DFT results

r2SCAN run on Mo (bcc) sigma-5 (210)[001] symmetric tilt boundary containing Ge, A = 0.89 nm² per solute (remark: only its sign was checked against measurements) finished: Rice-Wang change in work of separation per solute atom, solute left in its as-cleaved position (negative if embrittling) = -1.23 eV, change in work of separation per area, solute retained at the site exposed by cleavage = -0.22 J m-2
RPBE run on Ag dopant in an asymmetrical Σ9 [1-10] (111)/(-1-15) tilt grain boundary of FCC Cu, A = 1.00 nm² per solute (remark: only its sign in r2SCAN was checked against measurements) finished: Rice-Wang change in work of separation per solute atom, solute left in its as-cleaved position (negative if embrittling) = -0.14 eV